the Bethe-Salpeter equation (on r2SCAN's bands) run on KCa3Al3Ge3O14 (Cm), gap: G0W0 finished: BSE binding energy of the lowest singlet exciton = 0.718 eV, energy of the first bright exciton relative to the lowest singlet exciton = 0.000 meV, splitting between the lowest singlet and the first non-dark singlet = 0.000 meV, total oscillator strength density of the lowest-lying bright exciton = 0.18 per nm³, lowest bright exciton oscillator strength for optimally polarised light = 0.5 per nm³, ΔEST = 122.7 meV
the Bethe-Salpeter equation (on r2SCAN's bands) run on (C2H6)(CH4)(HCl)2(PCl2F) (P1) finished: BSE binding energy of the lowest singlet exciton = 2.784 eV, ΔEST = 1418.9 meV, lowest bright exciton oscillator strength for optimally polarised light = 1.4 per nm³, total oscillator strength density of the lowest-lying bright exciton = 0.45 per nm³, splitting between the lowest singlet and the first non-dark singlet = 0.000 meV, energy of the first bright exciton relative to the lowest singlet exciton = 0.000 meV